Calculated properties

hexagonal Zn$_3$Cu$_{13}$ in #187, substitutional Cd impurity at the Zn site (CdZn) (site 2 of 2), substituted fraction x = 1/9 | PBEsol | density of states within about 0.4 eV of the Fermi level: 0.286 states/eV per atom
Sr3CaAg4 in P4/mmm | PBEsol | density of states within about 0.4 eV of the Fermi level: 0.685 states/eV per atom
rhombohedral Sn$_2$AuPd$_3$Sb$_6$ in #148, neutral Pd self-interstitial (Pd$_{i}$), simulation box of 24 atoms | MS0 | density of states within about 0.4 eV of the Fermi level: 0.404 states/eV per atom
Pd8Al7Ir in P1, far pair | HSE06 | density of states within about 0.4 eV of the Fermi level: 0.308 states/eV per atom
Nb3S4 in P63/m, V substituting for Nb, 1 in 12 | TM | density of states within about 0.4 eV of the Fermi level: 0.451 states/eV per atom
orthorhombic ordered Zr$_{0.5}$Ti$_{1.5}$Ge in #42 | AM05 | density of states within about 0.4 eV of the Fermi level: 0.714 states/eV per atom
tetragonal SnIn$_2$Au$_4$Sb in #139 | r2SCAN | density of states within about 0.4 eV of the Fermi level: 0.384 states/eV per atom
cubic HfScBa$_2$O$_6$ in #225, neutral missing Ba atom (VBa), simulation box of 30 atoms | BLYP | density of states within about 0.4 eV of the Fermi level: 0.874 states/eV per atom